Calculations on LaCu4P3 (No. 123) with r²SCAN yield a CIE L* of 68, an a* (CIELAB colour) of 12, a b* value of 4 and a CIELAB chroma C* of 12.

With r²SCAN, we obtain for NaGa4 (No. 139) a CIE L* of 82, an a* (CIELAB colour) of 0.00, a b* value of -2 and a CIELAB chroma C* of 2.

With r²SCAN, we obtain for Y2Ni3PdAs4 (No. 115) a CIE L* of 76, an a* (CIELAB colour) of -2, a b* value of 1 and a CIELAB chroma C* of 2.

Calculations on LaNiRhSbAs (P4/nmm) with r²SCAN yield a CIE L* of 75, an a* (CIELAB colour) of 2, a b* value of 1 and a CIELAB chroma C* of 2.